Relaxed structures from a DFT study of O on Si's site at the extrinsic stacking fault on (111) in Si (Fd-3m)

They can include metastable forms, forms that only their symmetry keeps from distorting, and reference structures, such as a clean host or a free molecule. Many lattices were held, and may come from another functional. Learned potentials proposed many of the starting structures, and made any amorphous part.

A periodic cell with the fault and a point defect at one site (1 O and 239 Si atoms), relaxed in r2SCAN:
240
Lattice="11.54 -6.6626 0 0 13.3252 0 0 0 31.4439" pbc="T T T"
Si 5.765 3.318 0.001
Si 5.78 9.98 0.001
Si 7.696 -0.016 2.346
Si 0.002 6.649 2.349
Si 3.849 6.647 2.346
Si 0.002 13.31 2.348
Si 9.622 -3.352 2.354
Si 3.848 -0.017 2.354
Si 1.923 3.311 2.354
Si 5.759 3.309 2.363
Si 9.618 3.318 2.353
Si 7.696 6.646 2.354
Si 1.926 9.981 2.353
Si 5.786 9.972 2.363
Si 5.775 -1.128 3.135
Si 9.62 -1.129 3.13
Si 0.002 2.199 3.147
Si 7.693 2.204 3.132
Si 1.926 5.534 3.13
Si 5.77 5.534 3.135
Si 9.621 5.54 3.141
Si 0.002 8.871 3.14
Si 3.852 8.867 3.132
Si 1.924 12.203 3.141
Si 3.833 2.195 3.166
Si 7.712 8.857 3.165
Si 5.776 -1.134 5.491
Si 9.62 -1.136 5.484
Si 0.002 2.193 5.51
Si 3.819 2.183 5.536
Si 7.691 2.2 5.487
Si 1.924 5.526 5.484
Si 5.768 5.528 5.491
Si 9.622 5.534 5.501
Si 7.725 8.845 5.536
Si 0.002 8.862 5.499
Si 3.853 8.862 5.487
Si 1.922 12.197 5.501
Si 7.701 -2.245 6.281
Si 5.769 1.087 6.276
Si 9.614 1.083 6.267
Si 0.002 4.419 6.276
Si 3.843 4.417 6.282
Si 7.695 4.421 6.271
Si 1.93 7.746 6.267
Si 5.776 7.75 6.276
Si 0.002 11.089 6.282
Si 3.849 11.084 6.271
Si 1.884 1.066 6.357
Si 9.661 7.729 6.357
Si 7.702 -2.253 8.635
Si 5.774 1.091 8.627
Si 9.611 1.067 8.618
Si 0.002 4.412 8.629
Si 3.841 4.41 8.635
Si 7.698 4.422 8.623
Si 1.931 7.73 8.618
Si 5.769 7.753 8.627
Si 0.001 11.055 8.641
Si 3.845 11.085 8.623
Si 1.866 1.05 8.755
Si 9.678 7.713 8.755
Si 9.628 -3.354 9.441
Si 3.849 -0.016 9.406
Si 7.688 -0.027 9.415
Si 1.916 3.308 9.441
Si 5.775 3.315 9.404
Si 9.613 3.284 9.39
Si 0.002 6.634 9.405
Si 3.855 6.635 9.415
Si 7.694 6.646 9.406
Si 1.93 9.946 9.39
Si 5.769 9.977 9.404
Si 0.002 13.169 9.677
O 0.004 12.66 11.488
Si 3.716 0.018 11.744
Si 9.645 3.339 11.732
Si 7.828 6.68 11.744
Si 1.898 9.999 11.732
Si 5.775 -3.313 11.752
Si 9.648 -3.313 11.786
Si 7.655 0.031 11.764
Si 1.894 3.349 11.787
Si 5.767 3.351 11.753
Si 0.002 6.645 11.756
Si 3.889 6.694 11.764
Si 9.878 5.597 12.384
Si 1.667 12.258 12.384
Si 7.715 -4.417 12.534
Si 5.694 -1.087 12.538
Si 9.591 -1.092 12.55
Si 3.828 2.245 12.534
Si 7.694 2.265 12.541
Si 1.953 5.57 12.549
Si 5.85 5.577 12.538
Si 0.001 8.861 12.524
Si 3.848 8.926 12.541
Si 0 2.226 12.565
Si 1.847 -1.056 14.797
Si 9.695 5.607 14.797
Si 7.695 -4.414 14.904
Si 5.756 -1.084 14.904
Si 9.611 -1.088 14.916
Si 3.848 2.248 14.904
Si 0.001 2.273 14.902
Si 7.701 2.259 14.908
Si 1.931 5.575 14.915
Si 5.786 5.579 14.905
Si 0.001 8.889 14.895
Si 3.841 8.922 14.909
Si 3.806 0.015 15.642
Si 9.638 3.385 15.65
Si 7.735 6.678 15.642
Si 1.904 10.047 15.65
Si 5.77 -3.304 15.694
Si 9.613 -3.307 15.704
Si 7.687 0.032 15.689
Si 0.001 0.064 15.719
Si 1.929 3.356 15.704
Si 5.772 3.358 15.694
Si 0.001 6.677 15.699
Si 3.854 6.694 15.69
Si 5.773 -3.31 18.044
Si 3.825 0.013 18.012
Si 7.689 0.024 18.041
Si 5.77 3.353 18.045
Si 9.625 3.368 18.016
Si 0.001 6.684 18.048
Si 3.853 6.687 18.041
Si 7.718 6.675 18.012
Si 1.918 10.031 18.017
Si 9.615 -3.31 18.053
Si 0.002 0.023 18.066
Si 1.928 3.353 18.053
Si 9.617 -5.531 18.841
Si 3.843 -2.201 18.823
Si 7.693 -2.196 18.837
Si 1.925 1.132 18.841
Si 5.755 1.124 18.814
Si 9.616 1.143 18.817
Si 0.001 4.462 18.839
Si 3.849 4.466 18.837
Si 7.7 4.462 18.823
Si 1.927 7.805 18.817
Si 5.788 7.787 18.814
Si 0.001 11.126 18.838
Si 9.617 -5.539 21.215
Si 3.846 -2.207 21.202
Si 7.694 -2.204 21.211
Si 1.926 1.124 21.215
Si 5.764 1.122 21.196
Si 9.617 1.13 21.198
Si 0.002 4.456 21.213
Si 3.85 4.459 21.211
Si 7.697 4.456 21.202
Si 1.926 7.793 21.198
Si 5.779 7.784 21.196
Si 0.001 11.117 21.212
Si 5.77 -3.32 21.993
Si 9.617 -3.317 22.002
Si 0.002 0.013 22.004
Si 3.848 0.011 22.001
Si 7.693 0.018 21.993
Si 1.926 3.346 22.002
Si 5.773 3.342 21.993
Si 9.617 3.345 22
Si 0.002 6.681 21.992
Si 3.851 6.681 21.993
Si 7.695 6.673 22.001
Si 1.926 10.008 22
Si 5.771 -3.326 24.352
Si 9.618 -3.324 24.357
Si 0.002 0.006 24.36
Si 3.85 0.005 24.357
Si 7.695 0.009 24.352
Si 1.926 3.339 24.358
Si 5.773 3.336 24.352
Si 9.618 3.338 24.356
Si 0.002 6.672 24.351
Si 3.849 6.672 24.352
Si 7.694 6.668 24.357
Si 1.926 10.001 24.356
Si 7.695 -4.436 25.142
Si 1.927 -1.105 25.146
Si 5.773 -1.106 25.142
Si 9.619 -1.102 25.141
Si 0.002 2.227 25.145
Si 3.85 2.226 25.142
Si 7.695 2.227 25.145
Si 1.926 5.56 25.141
Si 5.771 5.557 25.142
Si 9.617 5.557 25.146
Si 0.002 8.89 25.142
Si 3.849 8.89 25.145
Si 7.695 -4.443 27.5
Si 1.927 -1.113 27.504
Si 5.774 -1.113 27.501
Si 9.619 -1.111 27.501
Si 0.002 2.22 27.503
Si 3.849 2.219 27.5
Si 7.695 2.22 27.503
Si 5.771 5.55 27.502
Si 9.617 5.549 27.505
Si 1.925 5.552 27.501
Si 0.002 8.883 27.501
Si 3.85 8.883 27.503
Si 3.852 -2.224 28.295
Si 7.697 -2.224 28.29
Si 1.926 1.108 28.289
Si 5.772 1.108 28.29
Si 9.619 1.109 28.29
Si 0.002 4.44 28.291
Si 3.848 4.439 28.29
Si 7.693 4.439 28.295
Si 1.926 7.772 28.29
Si 5.773 7.77 28.29
Si 9.618 7.771 28.289
Si 0.002 11.102 28.29
Si 7.698 -2.231 30.649
Si 1.926 1.1 30.647
Si 5.771 1.101 30.648
Si 9.619 1.103 30.648
Si 3.846 4.431 30.649
Si 1.926 7.766 30.648
Si 5.774 7.763 30.648
Si 9.618 7.763 30.647
Si 0.002 11.095 30.648
Si 0.002 4.433 30.651
Si 7.691 4.431 30.656
Si 3.854 11.094 30.656
Si 9.62 -3.344 31.438
Si 3.849 -0.01 31.439
Si 7.696 -0.01 31.433
Si 1.925 3.319 31.438
Si 9.619 3.323 31.438
Si 0.003 6.655 31.435
Si 3.849 6.653 31.433
Si 7.696 6.653 31.439
Si 1.926 9.986 31.438
Si 0.002 13.316 31.434

A periodic cell with the fault and a point defect at one site (1 O and 239 Si atoms), relaxed in r2SCAN:
240
Lattice="11.54 -6.6626 0 0 13.3252 0 0 0 31.4439" pbc="T T T"
Si 3.844 -0.006 0.043
Si 1.912 3.34 0.043
Si 0.249 0.148 2.136
Si 5.802 -3.31 2.34
Si 9.661 -3.349 2.322
Si 7.749 0.016 2.337
Si 5.792 3.349 2.343
Si 9.65 3.379 2.313
Si 0.03 6.686 2.34
Si 3.885 6.71 2.337
Si 7.746 6.675 2.313
Si 1.926 10.048 2.321
Si 3.931 0.008 2.383
Si 1.968 3.407 2.384
Si 9.782 5.653 2.95
Si 7.726 -4.434 3.11
Si 1.987 -1.068 3.126
Si 5.845 -1.096 3.146
Si 9.661 -1.115 3.106
Si 3.877 2.243 3.14
Si 0.065 2.261 3.127
Si 7.733 2.254 3.11
Si 1.97 5.616 3.146
Si 5.814 5.577 3.11
Si 0.019 8.915 3.11
Si 3.86 8.932 3.106
Si 9.699 5.603 5.363
Si 7.721 -4.428 5.467
Si 1.954 -1.081 5.483
Si 5.814 -1.094 5.493
Si 9.648 -1.104 5.466
Si 0.038 2.238 5.483
Si 3.878 2.242 5.49
Si 7.726 2.243 5.463
Si 1.957 5.586 5.494
Si 5.803 5.574 5.463
Si 0.023 8.906 5.466
Si 3.866 8.912 5.466
Si 9.65 -5.537 6.241
Si 9.644 1.123 6.249
Si 7.76 4.483 6.196
Si 5.792 7.795 6.249
Si 0.027 11.131 6.241
Si 3.879 -2.197 6.26
Si 7.73 -2.212 6.268
Si 1.956 1.132 6.274
Si 5.806 1.133 6.264
Si 0.034 4.462 6.261
Si 3.881 4.466 6.264
Si 1.947 7.806 6.267
Si 9.639 -5.543 8.603
Si 3.868 -2.205 8.617
Si 7.718 -2.212 8.621
Si 1.945 1.125 8.626
Si 5.796 1.127 8.618
Si 9.637 1.122 8.608
Si 0.023 4.455 8.617
Si 3.872 4.459 8.617
Si 7.734 4.467 8.571
Si 1.942 7.793 8.621
Si 5.788 7.788 8.607
Si 0.017 11.122 8.603
Si 5.79 -3.32 9.4
Si 9.641 -3.324 9.399
Si 0.018 0.012 9.399
Si 3.87 0.015 9.403
Si 7.716 0.011 9.401
Si 1.947 3.347 9.403
Si 9.636 3.345 9.389
Si 5.807 3.354 9.381
Si 0.018 6.677 9.401
Si 3.866 6.679 9.401
Si 7.714 6.676 9.388
Si 1.94 10.014 9.399
Si 5.789 3.343 11.742
Si 9.625 3.338 11.747
Si 7.703 6.668 11.747
Si 5.78 -3.326 11.755
Si 9.628 -3.329 11.755
Si 0.008 0.006 11.755
Si 3.858 0.007 11.756
Si 7.704 0.006 11.755
Si 1.935 3.339 11.756
Si 0.009 6.67 11.755
Si 3.857 6.671 11.755
Si 1.931 10.004 11.755
Si 7.702 -4.439 12.543
Si 1.932 -1.102 12.546
Si 5.78 -1.105 12.545
Si 9.626 -1.107 12.545
Si 0.01 2.225 12.546
Si 3.862 2.231 12.537
Si 7.704 2.227 12.542
Si 1.932 5.559 12.544
Si 5.78 5.559 12.542
Si 9.623 5.557 12.542
Si 0.006 8.891 12.543
Si 3.853 8.891 12.545
Si 11.538 -4.443 14.921
Si 5.767 -1.112 14.919
Si 9.613 -1.112 14.92
Si 3.846 2.221 14.914
Si 7.69 2.22 14.919
Si 11.535 2.221 14.92
Si 1.92 5.551 14.919
Si 5.767 5.551 14.919
Si 9.612 5.551 14.919
Si 3.842 8.883 14.92
Si 7.69 8.88 14.92
Si 1.92 12.215 14.921
Si 9.612 -3.334 15.709
Si 3.843 0 15.707
Si 7.688 -0.002 15.709
Si 11.536 -0.002 15.709
Si 1.921 3.329 15.707
Si 5.765 3.329 15.708
Si 9.61 3.33 15.711
Si 3.841 6.66 15.709
Si 7.688 6.659 15.711
Si 11.535 6.66 15.71
Si 1.918 9.993 15.709
Si 5.765 9.992 15.709
Si 9.604 -3.339 18.062
Si 3.833 -0.005 18.061
Si 7.678 -0.008 18.062
Si 11.528 -0.008 18.062
Si 1.911 3.324 18.061
Si 5.754 3.323 18.062
Si 9.6 3.324 18.065
Si 3.831 6.655 18.062
Si 7.678 6.654 18.065
Si 11.526 6.656 18.063
Si 1.909 9.988 18.063
Si 5.756 9.989 18.062
Si 9.601 1.1 18.847
Si 5.752 7.767 18.847
Si 7.68 -2.23 18.854
Si 11.527 -2.231 18.853
Si 1.909 1.103 18.852
Si 5.754 1.103 18.855
Si 3.831 4.434 18.855
Si 7.672 4.431 18.856
Si 11.524 4.434 18.851
Si 1.908 7.767 18.853
Si 9.601 7.765 18.851
Si 3.83 11.1 18.853
Si 7.671 -2.237 21.23
Si 11.518 -2.238 21.23
Si 1.9 1.099 21.229
Si 5.742 1.096 21.232
Si 9.59 1.091 21.22
Si 3.818 4.428 21.232
Si 7.655 4.422 21.234
Si 11.512 4.429 21.226
Si 1.896 7.765 21.23
Si 5.738 7.763 21.22
Si 9.59 7.758 21.226
Si 3.819 11.097 21.23
Si 9.595 -3.349 22.024
Si 3.819 -0.01 22.028
Si 7.666 -0.016 22.017
Si 11.514 -0.016 22.013
Si 1.899 3.316 22.028
Si 5.729 3.31 22.039
Si 9.586 3.311 22.003
Si 7.658 6.65 22.003
Si 3.817 6.651 22.018
Si 11.515 6.651 22.015
Si 1.895 9.987 22.023
Si 5.741 9.983 22.014
Si 9.591 -3.357 24.382
Si 3.81 -0.014 24.388
Si 7.658 -0.023 24.372
Si 11.505 -0.02 24.367
Si 1.889 3.312 24.388
Si 5.71 3.3 24.405
Si 9.573 3.302 24.351
Si 3.806 6.649 24.372
Si 7.643 6.645 24.351
Si 11.505 6.646 24.369
Si 1.885 9.989 24.382
Si 5.732 9.979 24.367
Si 11.499 2.202 25.143
Si 9.566 5.527 25.103
Si 7.654 8.863 25.143
Si 11.516 -4.469 25.18
Si 5.736 -1.13 25.165
Si 9.584 -1.133 25.156
Si 3.781 2.186 25.228
Si 7.651 2.198 25.155
Si 1.886 5.538 25.165
Si 5.726 5.532 25.155
Si 3.808 8.871 25.156
Si 1.885 12.212 25.18
Si 9.554 5.522 27.439
Si 11.508 -4.479 27.546
Si 5.732 -1.134 27.524
Si 9.582 -1.143 27.511
Si 7.641 2.196 27.509
Si 11.487 2.188 27.495
Si 1.88 5.539 27.524
Si 5.718 5.527 27.509
Si 3.797 8.877 27.511
Si 7.634 8.862 27.495
Si 1.87 12.213 27.546
Si 3.743 2.166 27.618
Si 11.471 4.418 28.232
Si 9.557 7.734 28.232
Si 7.661 -2.254 28.3
Si 11.506 -2.249 28.309
Si 5.72 1.085 28.313
Si 9.569 1.08 28.286
Si 3.795 4.419 28.313
Si 7.646 4.419 28.281
Si 1.874 7.77 28.3
Si 5.715 7.754 28.286
Si 3.801 11.096 28.309
Si 1.803 1.046 28.514
Si 9.59 1.074 30.636
Si 7.619 4.404 30.639
Si 11.268 4.622 30.553
Si 9.631 7.456 30.552
Si 5.72 7.776 30.636
Si 7.733 -2.341 30.653
Si 11.524 -2.258 30.663
Si 5.761 1.074 30.662
Si 3.806 4.46 30.662
Si 1.835 7.876 30.653
Si 3.802 11.117 30.663
O 10.754 6.215 30.805
Si 1.823 1.057 30.973
Si 9.693 -3.55 31.412
Si 7.7 -0.078 31.43
Si 11.516 -0.014 31.431
Si 5.72 3.308 31.436
Si 9.542 3.295 31.413
Si 7.62 6.625 31.413
Si 3.778 6.716 31.43
Si 5.741 9.988 31.431
Si 1.767 10.178 31.412

A periodic cell with the fault and a point defect at one site (1 O and 239 Si atoms), relaxed in r2SCAN:
240
Lattice="11.54 -6.6626 0 0 13.3252 0 0 0 31.4439" pbc="T T T"
Si 5.769 -3.33 2.344
Si 9.616 -3.33 2.345
Si 0.001 0 2.343
Si 3.849 0.001 2.344
Si 7.694 0.001 2.346
Si 1.925 3.333 2.344
Si 5.773 3.333 2.344
Si 9.617 3.33 2.345
Si 0 6.661 2.344
Si 3.847 6.663 2.346
Si 7.693 6.664 2.345
Si 1.924 9.993 2.345
Si 7.691 -4.439 3.128
Si 1.925 -1.111 3.127
Si 5.771 -1.109 3.133
Si 9.617 -1.11 3.133
Si 0.001 2.222 3.127
Si 3.85 2.223 3.128
Si 7.694 2.221 3.133
Si 1.925 5.553 3.133
Si 5.77 5.553 3.133
Si 9.617 5.552 3.127
Si 0.001 8.881 3.128
Si 3.848 8.884 3.133
Si 7.689 -4.437 5.483
Si 1.927 -1.11 5.481
Si 5.772 -1.109 5.49
Si 9.617 -1.109 5.49
Si 0.001 2.224 5.481
Si 3.854 2.225 5.482
Si 7.695 2.221 5.49
Si 1.925 5.554 5.49
Si 5.771 5.554 5.49
Si 9.617 5.552 5.481
Si 0.001 8.878 5.483
Si 3.848 8.884 5.49
Si 9.613 -5.548 6.256
Si 3.848 -2.22 6.273
Si 7.695 -2.219 6.278
Si 1.93 1.115 6.255
Si 5.772 1.112 6.278
Si 9.618 1.112 6.278
Si 0.002 4.443 6.273
Si 3.848 4.444 6.278
Si 7.695 4.443 6.273
Si 1.926 7.774 6.278
Si 5.772 7.774 6.278
Si 0.002 11.099 6.256
Si 9.611 -5.547 8.606
Si 3.848 -2.219 8.629
Si 7.696 -2.219 8.637
Si 1.933 1.116 8.605
Si 5.772 1.111 8.636
Si 9.618 1.113 8.637
Si 0.002 4.442 8.629
Si 3.848 4.444 8.636
Si 7.696 4.444 8.629
Si 1.926 7.775 8.636
Si 5.772 7.773 8.637
Si 0.002 11.097 8.605
Si 0.002 0.001 9.342
Si 5.77 -3.329 9.418
Si 9.621 -3.335 9.414
Si 3.843 0.002 9.414
Si 7.695 0.002 9.428
Si 1.923 3.328 9.414
Si 5.774 3.334 9.417
Si 9.622 3.338 9.415
Si 0.002 6.662 9.417
Si 3.849 6.664 9.428
Si 7.702 6.664 9.415
Si 1.922 10 9.414
Si 0.002 0.001 11.675
Si 5.765 -3.327 11.771
Si 9.62 -3.341 11.771
Si 3.838 0.004 11.77
Si 7.695 0.001 11.787
Si 1.923 3.322 11.77
Si 5.778 3.336 11.771
Si 9.626 3.34 11.772
Si 0.001 6.656 11.771
Si 3.848 6.663 11.787
Si 7.705 6.667 11.772
Si 1.917 10.001 11.771
Si 1.893 -1.091 12.543
Si 0.002 2.185 12.544
Si 9.652 5.572 12.546
Si 7.69 -4.438 12.557
Si 5.758 -1.106 12.562
Si 9.622 -1.123 12.562
Si 3.853 2.225 12.556
Si 7.705 2.231 12.562
Si 1.921 5.54 12.562
Si 5.785 5.557 12.563
Si 0.002 8.879 12.557
Si 3.838 8.894 12.562
Si 7.679 -4.433 14.93
Si 9.637 -1.188 14.934
Si 5.694 -1.089 14.934
Si 1.658 -0.955 14.902
Si 0.003 1.913 14.903
Si 3.864 2.231 14.929
Si 7.752 2.276 14.934
Si 1.905 5.476 14.934
Si 5.847 5.575 14.935
Si 9.886 5.707 14.907
Si 0.001 8.866 14.93
Si 3.79 8.939 14.934
O 0.007 0.002 15.064
Si 9.668 -3.461 15.716
Si 5.748 -3.319 15.719
Si 3.711 0.022 15.715
Si 7.694 0 15.707
Si 1.875 3.203 15.716
Si 5.793 3.345 15.719
Si 9.703 3.44 15.717
Si 0 6.637 15.719
Si 3.847 6.664 15.707
Si 7.831 6.683 15.717
Si 1.837 10.103 15.716
Si 9.623 -3.36 18.069
Si 5.763 -3.328 18.068
Si 3.818 0.008 18.068
Si 7.692 -0.001 18.057
Si 1.916 3.302 18.069
Si 5.776 3.334 18.068
Si 9.637 3.35 18.07
Si -0.001 6.655 18.068
Si 3.846 6.662 18.057
Si 7.72 6.67 18.07
Si 11.537 6.662 18.059
Si 1.902 10.014 18.069
Si 3.838 -2.217 18.849
Si 7.7 -2.227 18.837
Si 5.761 1.106 18.837
Si 9.616 1.118 18.838
Si 0 4.432 18.849
Si 3.839 4.436 18.837
Si 7.7 4.446 18.85
Si 1.921 7.781 18.837
Si 5.777 7.769 18.838
Si 1.892 1.092 18.874
Si 11.539 4.474 18.876
Si 9.644 7.756 18.877
Si 7.696 -2.223 21.216
Si 11.539 -2.225 21.225
Si 1.92 1.108 21.245
Si 5.766 1.107 21.216
Si 9.615 1.113 21.216
Si 3.842 4.439 21.216
Si 7.695 4.442 21.226
Si 11.539 4.443 21.245
Si 1.923 7.776 21.216
Si 5.772 7.77 21.217
Si 9.617 7.771 21.246
Si 3.843 11.105 21.225
Si 9.616 -3.331 22.018
Si 3.846 -0.001 22.017
Si 7.692 -0.001 22.004
Si 1.922 3.331 22.017
Si 5.768 3.33 22.005
Si 9.615 3.329 22.018
Si -0.001 6.663 22.005
Si 3.845 6.662 22.004
Si 7.691 6.661 22.018
Si 1.923 9.992 22.018
Si 5.77 9.993 22.005
Si -0.001 13.324 22.031
Si 9.615 -3.33 24.37
Si 3.847 -0.003 24.37
Si 7.692 -0.001 24.361
Si 11.538 0 24.361
Si 1.921 3.333 24.37
Si 5.767 3.329 24.362
Si 9.613 3.329 24.371
Si 3.845 6.661 24.361
Si 7.69 6.66 24.371
Si 11.538 6.661 24.379
Si 1.924 9.992 24.37
Si 5.77 9.992 24.361
Si 11.539 -4.441 25.155
Si 5.771 -1.113 25.15
Si 9.615 -1.109 25.15
Si 3.845 2.22 25.15
Si 7.689 2.218 25.15
Si 11.539 2.219 25.151
Si 5.766 5.55 25.151
Si 1.922 5.554 25.15
Si 9.614 5.55 25.155
Si 3.848 8.881 25.15
Si 7.692 8.883 25.151
Si 1.924 12.213 25.155
Si 11.539 -4.441 27.509
Si 5.77 -1.112 27.506
Si 9.615 -1.11 27.506
Si 3.846 2.22 27.506
Si 7.691 2.219 27.507
Si 1.922 5.553 27.506
Si 5.767 5.55 27.507
Si 9.614 5.55 27.509
Si -0.001 8.882 27.507
Si 3.847 8.881 27.506
Si 7.691 8.883 27.507
Si 1.924 12.213 27.509
Si 7.693 -2.221 28.293
Si 11.539 -2.22 28.292
Si 1.923 1.11 28.292
Si 5.769 1.109 28.292
Si 9.615 1.11 28.293
Si 3.845 4.441 28.292
Si 7.691 4.44 28.292
Si 1.923 7.773 28.292
Si 5.769 7.771 28.293
Si 9.615 7.773 28.292
Si -0.001 11.103 28.292
Si 3.847 11.103 28.292
Si 9.616 -5.552 30.648
Si 3.846 -2.222 30.647
Si 7.693 -2.221 30.648
Si 1.924 1.11 30.648
Si 5.77 1.11 30.648
Si 9.616 1.11 30.648
Si -0.001 4.442 30.647
Si 3.846 4.442 30.648
Si 7.693 4.441 30.648
Si 1.923 7.772 30.648
Si 5.769 7.772 30.648
Si 0 11.103 30.648
Si 5.769 -3.331 31.433
Si 9.616 -3.331 31.433
Si 0 0 31.432
Si 3.847 0 31.432
Si 7.693 0 31.434
Si 1.923 3.332 31.433
Si 5.77 3.332 31.433
Si 9.616 3.331 31.433
Si 0 6.662 31.433
Si 3.846 6.662 31.434
Si 7.692 6.662 31.433
Si 1.924 9.993 31.433
